DFT results

CoSi₂ (Fm3̄m), lithium atom occupying a silicon lattice site (Li_Si) by DFT (r2SCAN) (remark: not checked against measurements) → dissolution energy of Li with elemental bulk Li and Si as reference states 1.60 eV
Ru (P6₃/mmc), substitutional cobalt (Co_Ru) by DFT (r2SCAN) (remark: not checked against measurements) → impurity formation energy of Co with μ_Co = E_bulk(Co) 0.59 eV
a-SiBCN containing 8 at.% H (Si₂₈B₂₄N₅₄C₈H₁₀ cell), one Ar atom, at one cell's lowest site, centred 3.13 Å from the nearest atom of the undisturbed glass, closest contact Ar to H 3.15 Å by rev-vdW-DF2 on r²SCAN+rVV10 geometries (remark: not checked against measurements; the glass is a bond-switching model; bonds of the glass change; counted from a lower form of the glass) → dissolution energy (referenced to the free gas, negative if favorable) -0.25 eV
NiAl (Pm3̄m), magnesium atom occupying an aluminum lattice site (Mg_Al), rich limits set by the pure elements or spontaneous vacancies, ignoring other compounds by RPBE on r²SCAN geometries (remark: not checked against measurements) → solution energy of Mg under Ni-rich conditions, relative to bulk Mg -0.36 eV, solution energy of Mg under Al-rich conditions, relative to bulk Mg 0.68 eV
TiAl (P4/mmm), one P atom captured by the Al monovacancy, P next to 8 Ti and 4 Al, including the vacancy's formation, P taken from P2 gas, removed Al referred to the pure element by DFT (r2SCAN) (remark: not checked against measurements; run without spin, though r2SCAN would give the crystal moments) → heat of solution without zero-point correction -1.47 eV, heat of solution with zero-point correction -1.46 eV
TiSi₂ (Fddd), cobalt at an interstitial site (Coᵢ) by DFT (r2SCAN) (remark: not checked against measurements) → impurity formation energy of Co with μ_Co = E_bulk(Co) 0.77 eV
La interstitial in hydrogenated amorphous silicon carbonitride (a-SiCN:H, 39 at.% H), charge +2, Fermi level at mid-gap, mean over cells' lowest sites by r²SCAN+rVV10 on r²SCAN geometries (remark: not checked against measurements; the glass is a bond-switching model; the glass settled further in some cells) → solution energy with bulk lanthanum as the reference state 0.92 eV, solution energy referenced to the isolated La atom -3.29 eV
borophosphosilicate glass with three B and two P to 14 Si (modelled as Si28B6P4O75), one CO molecule, at one cell's lowest site, centred 2.84 Å from the nearest atom of the undisturbed glass, closest contact O to O 2.89 Å by r²SCAN+rVV10 (remark: not checked against measurements; the glass is a bond-switching model) → dissolution energy (referenced to the free gas, negative if favorable) -0.29 eV, vibrational zero-point contribution to the solution energy E_sol 0.03 eV
extra indium atom in organosilicate glass (SiCOH) in which every Si bears one methyl group, charge +1, Fermi level at mid-gap, mean over cells' lowest sites by HSE06 on r²SCAN geometries (remark: not checked against measurements; the glass is a bond-switching model) → solution energy referenced to the isolated In atom -1.16 eV
Ag (Fm3̄m), F–vacancy complex, F next to 12 Ag, including the vacancy's formation, F taken from HF with release of H2 by PBEsol on rescaled r²SCAN geometries (remark: not checked against measurements) → heat of solution without zero-point correction 1.52 eV
Ru₂Al₃ (I4/mmm), one Cl atom captured by the Ru monovacancy, Cl next to 4 Ru and 5 Al, one Al atom moved from its own site to a site of Ru, including the vacancy's formation, Cl taken from Cl2 gas, removed Ru referred to the pure element by PBEsol on rescaled r²SCAN geometries (remark: not checked against measurements) → heat of solution without zero-point correction 3.20 eV, energy of dissolution (r2SCAN ZPVE included) 3.24 eV
Cu atom dissolved interstitially in amorphous W₂C, relaxed from the largest voids, mean over sites by RPBE on r²SCAN geometries (remark: not checked against measurements; a learned potential made the glass; the glass settled further at some sites) → solution energy with bulk copper as the reference state 0.90 eV
an extra Mo atom in amorphous Al2O3, charge +4, Fermi level at mid-gap, mean over cells' lowest sites by r²SCAN+rVV10 on r²SCAN geometries (remark: not checked against measurements; a learned potential made the glass) → solution energy with bulk molybdenum as the reference state 3.15 eV, solution energy referenced to the isolated Mo atom -2.84 eV
Mo₂C (Pbcn), ruthenium atom occupying a molybdenum lattice site (Ru_Mo), rich limits set by the pure elements or spontaneous vacancies, ignoring other compounds by DFT (r2SCAN) (remark: not checked against measurements) → solution energy of Ru under Mo-rich conditions, relative to bulk Ru 0.83 eV, solution energy of Ru under C-rich conditions, relative to bulk Ru 0.57 eV
Al₃Sc (Pm3̄m), iridium atom occupying a scandium lattice site (Ir_Sc), rich limits set by the pure elements or spontaneous vacancies, ignoring other compounds by RPBE on r²SCAN geometries (remark: not checked against measurements) → solution energy of Ir under Al-rich conditions, relative to bulk Ir -0.62 eV, solution energy of Ir under Sc-rich conditions, relative to bulk Ir 1.13 eV
Ni atom dissolved interstitially in amorphous SiO₂, charge +1, Fermi level at mid-gap, mean over cells' lowest sites by PBEsol on r²SCAN geometries (remark: not checked against measurements; a learned potential made the glass) → solution energy with bulk nickel as the reference state 3.00 eV, solution energy referenced to the isolated Ni atom -2.46 eV
Cu atom dissolved interstitially in amorphous ZrO₂, charge +1, Fermi level at mid-gap, mean over cells' lowest sites by HSE06 on r²SCAN geometries (remark: not checked against measurements; a learned potential made the glass) → solution energy referenced to the isolated Cu atom -3.06 eV
Mo atom dissolved interstitially in amorphous HfAl₂O₅, charge 0, mean over cells' lowest sites by DFT (r2SCAN) (remark: not checked against measurements; a learned potential made the glass; the glass settled further in some cells) → solution energy with bulk molybdenum as the reference state 4.29 eV, solution energy referenced to the isolated Mo atom -1.32 eV
Ni₂Si (Pnma), fluorine at an interstitial site (Fᵢ), most stable site, F next to 1 Si and 3 Ni, F taken from HF with release of H2 by RPBE on rescaled r²SCAN geometries (remark: not checked against measurements) → heat of solution without zero-point correction 3.96 eV, energy of dissolution (r2SCAN ZPVE included) 3.91 eV
Sb atom dissolved interstitially in amorphous Si₃N₄, charge +1, Fermi level at mid-gap, mean over cells' lowest sites by PBEsol on r²SCAN geometries (remark: not checked against measurements; a learned potential made the glass; the guest binds to a flaw of the glass in some cells) → solution energy with bulk antimony as the reference state 2.89 eV, solution energy referenced to the isolated Sb atom -0.21 eV
WSi₂ (I4/mmm), nickel atom occupying a tungsten lattice site (Ni_W), rich limits set by the pure elements or spontaneous vacancies, ignoring other compounds by DFT (r2SCAN) (remark: not checked against measurements; may not be converged with the cell's size) → solution energy of Ni under W-rich conditions, relative to bulk Ni 1.96 eV, solution energy of Ni under Si-rich conditions, relative to bulk Ni 1.02 eV
an extra Al atom in amorphous Zr41Si11N48, relaxed from the largest voids, mean over sites by DFT (r2SCAN) (remark: not checked against measurements; a learned potential made the glass; the glass settled further at some sites) → solution energy with bulk aluminum as the reference state -0.07 eV
amorphous Si3N4, one Kr atom, at one cell's lowest site, centred 2.64 Å from the nearest atom of the undisturbed glass, closest contact Kr to N 2.82 Å by r²SCAN+rVV10 (remark: not checked against measurements; a learned potential made the glass) → dissolution energy (referenced to the free gas, negative if favorable) 1.67 eV, vibrational zero-point contribution to the solution energy E_sol 0.03 eV
TiTaN₂ (I4₁/amd), copper atom occupying a tantalum lattice site (Cu_Ta), an ordered alloy by optB86b-vdW on r²SCAN geometries (remark: not checked against measurements) → dissolution energy of Cu with elemental bulk Cu and Ta as reference states 2.69 eV